Task: estimate the DFT-PBEsol result for a (10-10) slab of YNi$_{2}$Ge [P6$_{3}$/mmc, #194] (7.0 Å film).
Answer: calculated band gap 0.00 eV

Task: estimate the DFT-HSE06 result for an O atom occupying a P lattice site (site 4 of 7) in In$_{4}$Al$_{3}$P$_{7}$ [R3m, #160] (1 in 21) (remark: doubtful).
Answer: net spin moment of the cell 0.500 μB and largest spin moment on one atom 0.022 μB

Task: estimate the DFT-r2SCAN result for a neutral Co monovacancy (next to 4 Co, 1 Ir and 7 Ni) in IrCo$_{6}$Ni$_{5}$ [Cmmm, #65] (36-atom cell).
Answer: mean outward shift of the defect site's first shell of neighbours -0.016 Å and largest shift of a host atom 0.115 Å

Q: What does DFT-PBEsol give for Hf4GaSnN2 [P-6m2]?
A: The density of states within about 0.4 eV of the Fermi level is 0.347 states/eV per atom.

Task: estimate the PET-OMat-S (machine-learned potential) result for a two-dimensional (2D) nanosheet of zirconium(IV) selenide (ZrSe$_{2}$) [R-3m, #166] (1 layer) (remark: doubtful: it includes the strain energy of another functional's geometry).
Answer: formation energy -1.35 eV/atom

Q: What does r²SCAN+rVV10 give for antiperovskite Ca$_{3}$GeN?
A: The density of states within about 0.4 eV of the Fermi level is 0.636 states/eV per atom.

Q: What does DFT-HSE06 give for In6Al3GaP2As8 [C2]?
A: The formation energy is -0.45 eV/atom.

Q: What does DFT-r2SCAN give for a Mn atom occupying a Sc lattice site (site 2 of 5) in YSc$_{5}$InN$_{7}$ [R3m, #160] (1 in 15)?
A: The lattice constant a is 3.235 Å, the lattice constant c is 55.11 Å, the mean distance from the doped site to its 6 nearest neighbours is 2.251 Å and the change in volume per atom is -0.686 %.

Task: estimate the DFT-r2SCAN result for HgZn2SSe2 [P1].
Answer: calculated band gap 0.89 eV

Task: estimate the DFT-PBEsol result for a (010) slab of Mn$_{2}$Fe$_{2}$Co [Fmmm, #69] (7.9 Å film).
Answer: surface energy 2.90 J/m2

Q: What does DFT-r2SCAN give for a neutral O interstitial in Ca2Au3Ga4Al [P-4m2] (30-atom cell)?
A: The density of states within about 0.4 eV of the Fermi level is 0.378 states/eV per atom.

Q: What does DFT (LDA) give for a (100)-oriented slab of Al$_{2}$BP$_{3}$ (about 7 Å thick (on the ordered crystal's own axes), with Sb for the outermost P)?
A: The calculated band gap is 0.15 eV.

Task: estimate the optB88-vdW result for the (10-10) surface of Hf3AuCu2Zn3 [P-62m] (6.0 Å film).
Answer: work function 3.60 eV

Q: What does DFT-PBEsol give for Pd$_{5}$Au$_{4}$Ag$_{2}$ [P-1, #2] (remark: without LO-TO splitting)?
A: The highest zone-center phonon frequency is 192 cm-1.

Q: What does DFT-PBEsol give for a Zn atom occupying a Ga lattice site (next to 4 As) in In$_{2}$Ga$_{2}$As$_{3}$Sb [Pmm2, #25] (1 in 8) (remark: doubtful)?
A: The substitution energy is 0.37 eV.

Task: estimate the CAM-B3LYP result for CsBr2 [C2/m].
Answer: bulk modulus 8 GPa

Q: What does BLYP give for an In atom occupying an Au lattice site (next to 6 Au and 8 La) in La$_{2}$Au$_{3}$ [I4/mmm, #139] (1 in 15)?
A: The density of states within about 0.4 eV of the Fermi level is 0.634 states/eV per atom.

Task: estimate the DFT-PBEsol result for MnFe2Ni3 [Amm2].
Answer: formation energy 0.04 eV/atom

Task: estimate the r²SCAN+rVV10 result for a neutral Ag interstitial in RbAgI$_{2}$ [I-4m2, #119] (36-atom cell, from the pure elements).
Answer: formation energy 2.09 eV

Task: estimate the HISS result for a (110)-oriented slab of RuPdGa$_{2}$ (about 9 Å thick, with In for the outermost Ga).
Answer: density of states within about 0.2 eV of the Fermi level 0.264 states/eV per atom

Q: What does HISS+SOC give for a (100) slab of ScBiS$_{3}$ [P2$_{1}$/m, #11] (18.3 Å film)?
A: The calculated band gap is 1.23 eV.

Q: What does DFT-PBEsol give for HfNb$_{5}$C$_{3}$N$_{3}$ [P3m1, #156]?
A: The density of states within about 0.4 eV of the Fermi level is 0.332 states/eV per atom.

Q: What does DFT-r2SCAN give for a Bi atom occupying a Ti lattice site in δ′-dititanium nitride (1 in 20)?
A: The density of states within about 0.4 eV of the Fermi level is 0.545 states/eV per atom.

Task: estimate the DFT-HSE06 result for a neutral Zr monovacancy in a sheet of zirconium(II) iodide (ZrI$_{2}$) (36-atom cell) (remark: doubtful: a hybrid seldom loses a moment, so this one has probably kept a false state from its start).
Answer: calculated widest gap near the Fermi level 0.710 eV, calculated gap between filled and empty levels 0.710 eV, net spin moment of the cell 0.000 μB and largest spin moment on one atom 0.000 μB

Task: estimate the r²SCAN+rVV10 result for B2 CoFe [Pm-3m, #221].
Answer: density of states within about 0.4 eV of the Fermi level 0.418 states/eV per atom, spin polarisation near the Fermi level -36.57 % and largest spin moment on one atom 3.077 μB
In the lab, it shows an ordered moment of 3 μB (CuZn type, for Fe, ordered state).

Q: What does HISS give for Ca6S5 [C2/m] (remark: doubtful)?
A: The hole mass (harmonic mean over directions) is 1.964 m_e.

Task: estimate the r²SCAN+SOC result for a neutral Ta monovacancy (5-fold site) in Ta$_{2}$VC$_{2}$Si [I4mm, #107] (30-atom cell).
Answer: density of states within about 0.4 eV of the Fermi level 0.310 states/eV per atom

Task: estimate the DFT-r2SCAN result for a (100) slab of ordered CdS$_{0.8}$Te$_{0.2}$ [I-4m2, #119] (6.3 Å film).
Answer: ionization energy 5.43 eV

Q: What does DFT (LDA) give for a Ni atom occupying a Pt lattice site (site 3 of 3) in Pt$_{5}$Au [P4/mmm, #123] (20% Ni) (remark: doubtful)?
A: The net spin moment of the cell is 1.133 μB.

Q: What does DFT-r2SCAN give for a (100) slab of ScSbTe [I4/mmm, #139] (10.3 Å film)?
A: The surface energy is 0.65 J/m2.

Task: estimate the optB88-vdW result for a (101) slab of Zr$_{5}$AgIn$_{4}$ [P4/mmm, #123] (9.2 Å film).
Answer: work function 3.57 eV

Q: What does DFT-PBEsol give for a (001)-oriented slab of VFe$_{2}$Pt$_{2}$ (about 8 Å thick ({110} on the underlying tetragonal axes), with Ir for the outermost Pt) (remark: doubtful)?
A: The net magnetic moment is 0.94 μB/atom.